Computed values

Crystal  Space group  Method  Electronic contribution to the dielectric constant from r2SCAN  lab value
tetragonal BrCa₂Cl₃  P4₂nm, #102  r2SCAN  3.03  -
rhombohedral IMg₂P  R3̄m, #166  r2SCAN  6.41  -
Na3Al(BO3)2  P-3m1  r2SCAN  2.48  -
Sr3CaS4  R-3m  r2SCAN  4.38  -
tetragonal BiNaO₈W₂  I4̄, #82  r2SCAN  4.46  -
rhombohedral Pb₂SSe  R3̄m, #166  r2SCAN  15.86  -
tetragonal Cs₂F₅NbO  I4mm, #107  r2SCAN  2.24  -
orthorhombic Ag₂CuPS₄  Pmn2₁, #31  r2SCAN  7.34  -
monoclinic AlLi₅S₄  P2₁/m, #11  r2SCAN  3.98  -
tetragonal K₅Se₃  I4/m, #87  r2SCAN  3.62  -
monoclinic FHOSr  Cm, #8  r2SCAN  2.56  -
trigonal I₇Sc₃Se  P3m1, #156  r2SCAN  5.25  -
β-GaSe  P6₃/mmc, #194  r2SCAN  6.79  electronic permittivity 5.76 (hexagonal, along c)
orthorhombic Ag₅S₄Sb  Cmc2₁, #36  r2SCAN  8.77  -
orthorhombic BiClH₂Na₆  Pmn2₁, #31  r2SCAN  4.58  -
monoclinic BrCuSe₂  P2₁/c, #14  r2SCAN  7.90  -
NaBeN  P63/mmc  r2SCAN  4.22  -
tetragonal AlClO  P4₂/nmc, #137  r2SCAN  2.86  -
LaTaON2  I212121  r2SCAN  9.37  -
Tl2AgAsS4  I-42m  r2SCAN  7.42  -
monoclinic Bi₂O₃Se₂Sr₂  C2, #5  r2SCAN  6.37  -
monoclinic Al₂GaLi₃O₆  C2/m, #12  r2SCAN  3.09  -
orthorhombic AgCl₂Cs  Cmcm, #63  r2SCAN  3.15  -
trigonal Cu₃S₃Sc  P3̄1m, #162  r2SCAN  10.65  -